r2SCAN+rVV10 gives melt-quenched amorphous Zn0.46Mg0.28Hf0.21In0.05O1.235 (remark: a learned potential made the glass; this method failed its lab check; its conductivities tend to be low) a diffuson thermal conductivity (Allen-Feldman) at room temperature of 0.789 W/m·K and a thermal diffusivity (300 K) of 0.299 mm²/s.
r2SCAN+rVV10 gives melt-quenched amorphous Ge0.06Te0.2Se0.74 (remark: a learned potential made the glass; this method failed its lab check; its conductivities tend to be low) a diffuson thermal conductivity (Allen-Feldman) at room temperature of 0.138 W/m·K and a thermal diffusivity (300 K) of 0.110 mm²/s.